Calculated properties

Compound & Symmetry & Functional & Result \\
\hline
Hg2WBr8 & P-1 & r2SCAN+rVV10 & nearest neighbours (W–Br) 2.43 Å; nearest neighbours (Hg–Br) 2.59 Å \\
hexagonal La$_3$Rh$_2$AgIn$_3$ & P$\bar{6}$2m & r2SCAN & interband ε2 (0.5 eV) 60; interband ε2 (0.75 eV) 37; interband ε2 (1 eV) 27; interband ε2 (1.25 eV) 25; interband ε2 (1.5 eV) 28; interband ε2 (2 eV) 20 \\